At the r²SCAN level, monoclinic NaNb₃O₈ (space group C2/c, #15) shows a maximum phonon frequency at Γ (simulation cell) of 897.0 1/cm.

According to HSE06+D3, TiS2Br2 (space group C2/m) has a maximum phonon frequency at Γ (simulation cell) of 613.9 1/cm.

According to PBEsol, monoclinic BaSrCaWO₆ (space group Cm, #8) has a maximum phonon frequency at Γ (simulation cell) of 809.5 1/cm.

According to r²SCAN, orthorhombic Mg₃STe₂ (space group Imm2, #44) has a maximum phonon frequency at Γ (simulation cell) of 325.6 1/cm.